SrHPO₃·H₂O (space group P2₁/c)
functional: r2SCAN+rVV10
EFG Vzz (Sr): 5.70 ×10²¹ V/m²
η of the EFG at Sr: 0.95
Sr quadrupolar coupling magnitude: 42.1 MHz
highest nuclear quadrupole resonance frequency of strontium: 6.47 MHz
EFG Vzz (P): 1.00 ×10²¹ V/m²
η of the EFG at P: 0.14

TeSe₄ (space group Cc)
functional: r2SCAN+rVV10
formation enthalpy: 0.11 eV atom⁻¹

Rh₇Zn (space group Fm3̄m)
functional: DFT-r2SCAN
formation enthalpy: -0.09 eV atom⁻¹

Ti₂NbP (space group Pnma)
functional: DFT-r2SCAN
formation enthalpy: -0.87 eV atom⁻¹

C₁₃H₉BF₂N₂S (space group Cc)
functional: r2SCAN+rVV10
shortest C–H distance: 1.08 angstrom
shortest C–N distance: 1.34 angstrom
NN C–C separation: 1.36 angstrom
shortest B–F distance: 1.39 angstrom
shortest C–S distance: 1.69 angstrom

ErNi2B2 (space group C2/c)
functional: DFT-r2SCAN
bulk modulus: 177 GPa

Y2Pd3Ga4 (space group Cmce)
functional: DFT-r2SCAN
intensity reflection coefficient at 450 nm: 46 %
intensity reflection coefficient at 550 nm: 55 %
intensity reflection coefficient at 633 nm: 64 %
intensity reflection coefficient at 650 nm: 65 %

Y₃RhIrPtZn₃ (space group P6̄)
functional: DFT-r2SCAN
imaginary dielectric function ε2 (interband only) at 3 eV: 15
imaginary dielectric function ε2 (interband only) at 5 eV: 6.7

ZnTa4Te4Se4 (space group F-43m)
functional: r2SCAN+rVV10
shortest Ta–Se distance: 2.55 angstrom
shortest Zn–Te distance: 2.55 angstrom

C₁₂H₈AgN₃O₅ (space group P1̄)
functional: r2SCAN+rVV10
mean Bader charge on silver atoms: 0.71 e
mean Bader charge on carbon atoms: 0.29 e
mean Bader charge on oxygen atoms: -0.82 e
mean Bader charge on nitrogen atoms: -0.55 e
mean Bader charge on hydrogen atoms: 0.19 e

ScZn₂Ga₃ (space group Cmmm)
functional: DFT-r2SCAN
C11: 148 GPa
C12: 53.0 GPa
C13: 54.0 GPa
C22: 139 GPa
C23: 55.6 GPa
C33: 157 GPa

Sc2Ni3Ru (space group R-3m)
functional: DFT-r2SCAN
imaginary dielectric function ε2 (interband only) at 3 eV: 13
imaginary dielectric function ε2 (interband only) at 5 eV: 8.6

ZnVO₃ (space group P1̄)
functional: r2SCAN+U
Pugh's ratio B/G: 2.16
longitudinal speed of sound: 4.75 km/s
shear sound velocity: 2.54 km/s
average acoustic velocity: 2.83 km/s
θ_Debye: 353 K
κL,min: 0.96 W/mK

Sr₃(AsO₄)₂ (space group R3̄m)
functional: DFT-r2SCAN
mean Bader charge on strontium atoms: 1.68 e
mean Bader charge on arsenic atoms: 2.80 e
mean Bader charge on oxygen atoms: -1.33 e

Ni₂PtAl (space group P4/mmm)
functional: DFT-r2SCAN
Al quadrupolar coupling magnitude: 2.33 MHz
highest nuclear quadrupole resonance frequency of aluminum: 0.699 MHz

LiSrAmTeO₆ (space group Pc)
functional: DFT-r2SCAN
per-atom electron population of the occupied Am(6d) states: 1.1
americium 6d band centre (filled states only, valence band top at zero): -4.17 eV
per-atom electron population of the occupied Am(5f) states: 6.2
americium 5f band centre (filled states only, valence band top at zero): -0.72 eV
per-atom electron population of the occupied Te(5s) states: 0.7
tellurium 5s band centre (filled states only, valence band top at zero): -10.39 eV